rev-vdW-DF2 predicts that Rh(cyclo[C(CH2)CHCHCHCH])(chd) adsorbed on Rh(211) (chd: 1,3-cyclohexadiene) (remark: a bond is so stretched that an adsorbate may be little more than its pieces) has a q_Bader(ads) of -0.36 e, a change in work function due to adsorption of one adsorbate per 1.78 nm² of -0.86 eV and a top harmonic vibrational frequency of the adsorbed species of 3112 cm-1.